Computed values

C15H19N [P-1, no. 2] by r2SCAN+rVV10 -> minimum C–H interatomic distance 1.08 Å, nearest-neighbour spacing d(C–C) 1.33 Å, minimum C–N interatomic distance 1.46 Å
C12H15NOS [P-1, no. 2] by r2SCAN+rVV10 -> minimum H–N interatomic distance 1.03 Å, minimum C–H interatomic distance 1.08 Å, minimum C–O interatomic distance 1.25 Å, minimum C–N interatomic distance 1.35 Å, nearest-neighbour spacing d(C–C) 1.38 Å, minimum C–S interatomic distance 1.76 Å
O8P2W [P-3m1, no. 164] by r2SCAN+rVV10 -> minimum P–O interatomic distance 1.46 Å, minimum W–O interatomic distance 1.89 Å
YIrIn4 [Cmcm] by DFT (r2SCAN) -> minimum Ir–In interatomic distance 2.70 Å, nearest-neighbour spacing d(In–In) 3.02 Å, minimum Y–Ir interatomic distance 3.14 Å
Ge6Pd7Sc4 [Im-3m, no. 229] by DFT (r2SCAN) -> minimum Pd–Ge interatomic distance 2.57 Å, minimum Sc–Pd interatomic distance 2.92 Å
Co2F7K2Na [C2, no. 5] by r2SCAN+U -> minimum Co–F interatomic distance 2.02 Å, minimum Na–F interatomic distance 2.42 Å, minimum K–F interatomic distance 2.61 Å
Cl2Cs2ORb2 [I4/mmm, no. 139] by r2SCAN+rVV10 -> minimum Rb–O interatomic distance 2.68 Å, minimum Cs–O interatomic distance 2.73 Å, minimum Rb–Cl interatomic distance 3.49 Å
CrMo2V2 [Cmcm, no. 63] by DFT (r2SCAN) -> minimum V–Mo interatomic distance 2.58 Å, minimum Mo–Cr interatomic distance 2.59 Å